Task: estimate the HSE06 result for ordered Cs0.5RbK0.5S (P-4m2) (remark: doubtful: it includes the strain energy of another functional's geometry).
Answer: energy of mixing ΔE_mix (reference states: Rb3KS2 and Cs3KS2, both in space group P-4m2) 2.062 meV atom⁻¹